Calculated properties

* InGaZnO4 in P2/m, W on In's site next to a vacancy of Zn, with its cations ordered, in its lowest form at each charge: DFT-HSE06 (remark: the supercell may bias an open shell's anisotropy; not checked against measurements) lowest principal value of the elastic dipole (positive if it expands the crystal) (charge +2, Fermi level at the valence band top) -10.6 eV, middle principal value of the elastic dipole (positive if it expands the crystal) (charge +2, Fermi level at the valence band top) -0.3 eV, highest principal value of the elastic dipole (positive if it expands the crystal) (charge +2, Fermi level at the valence band top) 9.1 eV
* amorphous indium zinc oxide (In:Zn = 1:1 in atomic ratio) with interstitial fluorine, at a site where it rests at charge -1 as a fluoride ion, with F bonded to Zn at 2.04 Å, Zn at 2.09 Å, In at 2.16 Å, Fermi level at the conduction band minimum, against ½F2: HSE06 (relaxed in HSE06) (remark: a learned potential made the glass; not checked against measurements; one site in one model; includes a lasting rearrangement of the glass) formation energy (charge -1) -2.98 eV
* dried a-SiO2 slab with a free OH coverage of 1.4 nm⁻² and strained Si exposed at the surface, O atom (in CHO2; bonded to C, and to Si of the surface) of reacted HCOOH (split into CHO2 (on Si) and H (on O)), coverage 0.69 per nm²: HSE06 ΔSCF on r²SCAN+rVV10 geometries (remark: not checked against measurements; one small patch, and a learned potential made the glass; the surface is metastable, as it has a lower form; other products may be lower) core-level O 1s binding-energy shift (relative to O bonded to C in gaseous HCOOH) 0.81 eV
* amorphous mixed oxide of indium, gallium and zinc in the atomic proportions 1:2:1, Ga atom (bonded to 4 O; 2.99 Å from the defect) at interstitial H (charge +1; as a hydroxyl; nearest metals Ga at 2.4 Å, Ga at 2.4 Å, Zn at 2.4 Å, Ga at 2.7 Å and Zn at 2.9 Å): DFT-r2SCAN (remark: such values missed their lab check; a learned potential made the glass) quadrupole coupling C_Q of ⁷¹Ga 19.7 MHz, field-gradient asymmetry η 0.81